Q: What does PET-OMat-S (machine-learned potential) give for Rh7Li (Fm-3m)?
A: The cell volume per atom is 13.8 Å³ per atom.